crystal & theory & remark & result \\
\hline
Nb(110) on TaO$_{2}$(110) & r2SCAN+rVV10 & - & work of separation 3.02 J/m²; shortest distance across 2.10 Å; contact potential 1.13 eV \\
TiN(001) on C(110) (diamond structure) & r2SCAN+rVV10 & this method failed its lab check & work of separation 2.85 J/m²; work of adhesion (at most twice the metal's surface energy) 2.85 J/m²; contact angle 53 degrees \\